Simulation summary

crystal  space group  system  theory  result  experiment
As2O3  P21, no. 4  -  r2SCAN+D4  shear modulus 16 GPa; Young's modulus 37 GPa  As2O3 (amorphous): shear modulus = 4.5 GPa, Young's modulus = 11.9 GPa
La2Mn6Rh7WO24  P-1, no. 2  -  HSE  largest atomic moment 4.06 μB; magnetisation 0.19 T; lead of parallel spins over the best other order -4 meV per magnetic atom  -
PdTe4  C2/m  -  rev-vdW-DF2  volume 30.3 Å³ per atom  -
La3Mn2Sb3O14  R-3m, no. 166  -  r2SCAN+U  density 6.29 g/cm³; energy above competing phases -37 meV/atom  -
Cu2MgGeSe4  Pmn21, no. 31  -  r²SCAN  density 4.96 g/cm³; energy above competing phases 20 meV/atom; cohesive energy 3.52 eV/atom  -
MnAu4  I4/m, no. 87  (301) slab  r²SCAN  work function 4.66 eV  -
CaV4O9  P4/n, no. 85  -  r²SCAN  capacity on filling it with Li 258 mAh/g  -
Cs2RuO4  Pnma, no. 62  -  r2SCAN+rVV10  largest atomic moment 0.79 μB; magnetisation 0.00 T; lead of parallel spins over the best other order -3 meV per magnetic atom  -
GeAs2  Pbam, no. 55  -  the single-layer tool (HSE06, on r2SCAN+D4's structure)  band gap of a free layer in HSE06 1.87 eV  -
HgCd2S3  Cc, no. 9  -  r²SCAN  density 5.64 g/cm³; energy above competing phases 15 meV/atom; cohesive energy 2.52 eV/atom  -
BiNi4O8  R-3m, no. 166  -  r²SCAN  energy of formation -1.01 eV per atom  -
Hg3TeS2  Cc, no. 9  -  r²SCAN  volume 28.9 Å³ per atom  -